First-principles data

Q: What does r2SCAN give for Y$_{3}$Cu$_{2}$Ga (space group P4/mmm)?
A: The imaginary part of the interband dielectric function at 0.5 eV is 77, the imaginary part of the interband dielectric function at 0.75 eV is 43, the imaginary part of the interband dielectric function at 1 eV is 21, the imaginary part of the interband dielectric function at 1.25 eV is 19, the imaginary part of the interband dielectric function at 1.5 eV is 20 and the imaginary part of the interband dielectric function at 2 eV is 15.

Q: What does r2SCAN give for Y2CuP (space group Amm2)?
A: The imaginary part of the interband dielectric function at 0.5 eV is 29, the imaginary part of the interband dielectric function at 0.75 eV is 18, the imaginary part of the interband dielectric function at 1 eV is 14, the imaginary part of the interband dielectric function at 1.25 eV is 11, the imaginary part of the interband dielectric function at 1.5 eV is 14 and the imaginary part of the interband dielectric function at 2 eV is 12.